First-principles data

* Mg2CuSn [F-43m], on the lattice of Li2CuSn: PBEsol mean NN distance 2.691 Å, mean distance d_avg of the 8 nearest atoms from the Mg site 2.691 Å
* 4H-zinc sulfide, +1.6% [0001] uniaxial strain, lateral dimensions fixed: r2SCAN mean NN distance 2.343 Å, minimum distance from Zn to its nearest neighbors 2.342 Å, largest Zn–ligand distance in the first coordination shell 2.358 Å
* Ta2CTe2 [R-3m], on the lattice of Ta2CSe2: r2SCAN+D3(BJ) mean NN distance 2.426 Å, mean distance d_avg of the 3 nearest atoms from the Te site 2.754 Å
* ThNBr [P4/nmm], -1.5% biaxial strain in the (001) plane, other dimensions held: r2SCAN mean NN distance 2.654 Å, minimum distance from N to its nearest neighbors 2.326 Å, largest N–ligand distance in the first coordination shell 2.326 Å
* trigonal ZnIn2GeO6 [P-3m1], at the lattice parameters of ZnGa2GeO6: r2SCAN+D3(BJ) mean NN distance 1.977 Å, mean distance d_avg of the 4 nearest atoms from the In site 1.994 Å
* rhombohedral InGa3P3As [R3m], -1.5% biaxial strain parallel to (0001), zero out-of-plane strain: HSE06 mean NN distance 2.393 Å, minimum distance from Ga to its nearest neighbors 2.359 Å, largest Ga–ligand distance in the first coordination shell 2.427 Å
* Zn2GeSiSb3P [P1], on the lattice of Zn2GeSiSb3As: HSE06 mean NN distance 2.460 Å, mean distance d_avg of the 4 nearest atoms from the P site 2.390 Å
* trigonal TiAl2Si2 [P-3m1], at the lattice parameters of ScAl2Si2: r2SCAN mean NN distance 2.540 Å, mean distance d_avg of the 6 nearest atoms from the Ti site 2.799 Å
* zircon-type lutetium orthovanadate, +2% [110] uniaxial strain, lateral dimensions fixed: r2SCAN mean NN distance 1.804 Å, minimum distance from O to its nearest neighbors 1.710 Å, largest O–ligand distance in the first coordination shell 1.710 Å
* orthorhombic Ag4ZnCuAl2 [Cmmm], at the lattice parameters of Pd4ZnCuAl2: PBEsol mean NN distance 2.625 Å, mean distance d_avg of the 12 nearest atoms from the Ag site 2.694 Å
* SrAl2S4 [I422], +1.6% biaxial strain in the (110) plane, other dimensions held: r2SCAN mean NN distance 2.402 Å, minimum distance from Sr to its nearest neighbors 3.199 Å, largest Sr–ligand distance in the first coordination shell 3.223 Å
* D022 TaNi3 [I4/mmm], +2.4% biaxial strain in the (100) plane, other dimensions held: r2SCAN mean NN distance 2.576 Å, minimum distance from Ni to its nearest neighbors 2.576 Å, largest Ni–ligand distance in the first coordination shell 2.646 Å
* tetragonal MgHgTe2 [P-4m2], at the lattice parameters of CdHgTe2: r2SCAN mean NN distance 2.831 Å, mean distance d_avg of the 4 nearest atoms from the Mg site 2.818 Å
* tetragonal TaGa2Al3 [P-4m2], at the lattice parameters of HfGa2Al3: r2SCAN mean NN distance 2.644 Å, mean distance d_avg of the 12 nearest atoms from the Ta site 2.848 Å
* monoclinic InAlS2 [C2/c], at the lattice parameters of InAlSe2: PBEsol mean NN distance 2.462 Å, mean distance d_avg of the 2 nearest atoms from the S site 2.295 Å
* B19 TiPt, under +3.38% shear between [100] and [010]: r2SCAN mean NN distance 2.701 Å, minimum distance from Ti to its nearest neighbors 2.701 Å, largest Ti–ligand distance in the first coordination shell 3.000 Å
* half-Heusler MgCuSb, at the lattice parameters of MgRhSb: r2SCAN mean NN distance 2.685 Å, mean distance d_avg of the 8 nearest atoms from the Cu site 2.685 Å
* cubic CoPt3 [Pm-3m], +3% biaxial strain parallel to (001), zero out-of-plane strain: r2SCAN mean NN distance 2.778 Å, minimum distance from Co to its nearest neighbors 2.778 Å, largest Co–ligand distance in the first coordination shell 2.819 Å
* tetragonal ZrSi4C5 [I-4], at the lattice parameters of TiSi4C5: r2SCAN mean NN distance 1.890 Å, mean distance d_avg of the 4 nearest atoms from the Zr site 2.141 Å
* rhombohedral Al5AsSb4 [R3m], -2.4% biaxial strain parallel to (0001), zero out-of-plane strain: r2SCAN mean NN distance 2.568 Å, minimum distance from Al to its nearest neighbors 2.448 Å, largest Al–ligand distance in the first coordination shell 2.648 Å
* monoclinic Be2Sn2P3As [C2], +2.4% biaxial strain parallel to (001), zero out-of-plane strain: r2SCAN mean NN distance 2.322 Å, minimum distance from As to its nearest neighbors 2.310 Å, largest As–ligand distance in the first coordination shell 2.310 Å
* rhombohedral Pb3PtS7Te [R3m], at the lattice parameters of Sn3PtS7Te: r2SCAN mean NN distance 2.504 Å, mean distance d_avg of the 6 nearest atoms from the Pb site 2.883 Å
* CdI2-type germanium diiodide, +1.5% biaxial strain parallel to (0001), zero out-of-plane strain: r2SCAN+rVV10 mean NN distance 3.017 Å, minimum distance from Ge to its nearest neighbors 3.017 Å, largest Ge–ligand distance in the first coordination shell 3.017 Å
* tetragonal BaAuGe3 [I4mm], at the lattice parameters of BaIrGe3: r2SCAN mean NN distance 2.743 Å, mean distance d_avg of the 5 nearest atoms from the Au site 2.582 Å
* trigonal VZr3Ti2N6 [P-3m1], at the lattice parameters of HfZr3Ti2N6: r2SCAN mean NN distance 2.209 Å, mean distance d_avg of the 6 nearest atoms from the V site 2.172 Å
* NiAs-type AuSn, +3% [1-100] uniaxial strain, lateral dimensions fixed: r2SCAN mean NN distance 2.849 Å, minimum distance from Au to its nearest neighbors 2.791 Å, largest Au–ligand distance in the first coordination shell 2.917 Å
* rhombohedral Mo2Ti3Mn [R-3m], at the lattice parameters of Ta2Ti3Mn: r2SCAN mean NN distance 2.542 Å, mean distance d_avg of the 16 nearest atoms from the Mo site 3.056 Å
* rhombohedral HgBe3S3Se [R3m], +2% [11-20] uniaxial strain, lateral dimensions fixed: r2SCAN mean NN distance 2.152 Å, minimum distance from S to its nearest neighbors 2.063 Å, largest S–ligand distance in the first coordination shell 2.241 Å
* Ga2PSb [R3m], on the lattice of In2PSb: r2SCAN mean NN distance 2.611 Å, mean distance d_avg of the 4 nearest atoms from the Ga site 2.702 Å
* trigonal ZnIr2Sn2 [P-3m1], at the lattice parameters of MgIr2Sn2: r2SCAN mean NN distance 2.705 Å, mean distance d_avg of the 6 nearest atoms from the Zn site 2.736 Å
* trigonal germanium ditelluride [P-3m1], at the lattice parameters of SiTe2: r2SCAN+rVV10 mean NN distance 2.787 Å, mean distance d_avg of the 6 nearest atoms from the Ge site 2.787 Å
* cubic Cs3SeO4F [P-43m], at the lattice parameters of Cs3TeO4F: HSE06 mean NN distance 2.297 Å, mean distance d_avg of the 4 nearest atoms from the Se site 1.646 Å